Calculated properties

Within r2SCAN+rVV10, Ge7F16 (Cc) is found to have an exfoliation energy without relaxing the layer of 127.3 meV/Å², a layer spacing in the crystal of 8.88 Å and a shortest contact between layers of 2.70 Å. triclinic Pb4La2O7 (P-1, triclinic) was studied in r2SCAN+rVV10, where its exfoliation energy equals 20.3 meV/Å², its exfoliation energy equals 41 meV/atom, its layer ionisation energy equals 5.03 eV and its layer electron affinity equals 2.00 eV. Within hybrid DFT (HSE06), a pair made of O-site C and Al-site Si in corundum (aluminium oxide) is found to have a binding energy (positive if they attract) (C_O(+2) + Si_Al(+1) → C_O–Si_Al(+3)) of -0.14 eV, a binding energy (positive if they attract) (C_O(+1) + Si_Al(+1) → C_O–Si_Al(+2)) of 0.45 eV, a binding energy (positive if they attract) (C_O(0) + Si_Al(+1) → C_O–Si_Al(+1)) of 0.81 eV, a binding energy (positive if they attract) (C_O(-1) + Si_Al(+1) → C_O–Si_Al(0)) of 1.47 eV, a binding energy (positive if they attract) (C_O(-2) + Si_Al(+1) → C_O–Si_Al(-1)) of 2.08 eV and a binding energy (positive if they attract) (C_O(-2) + Si_Al(-1) → C_O–Si_Al(-3)) of 1.06 eV. A vacancy on the H sublattice in monoclinic C8H12Br2O4 (P21/c, monoclinic) (4e site (0.31, 0.06, 0.48), in equilibrium with the decomposition products of the host) was studied in r2SCAN+rVV10 with HSE06 band edges, where its formation energy with Fermi level in mid gap equals 1.53 eV.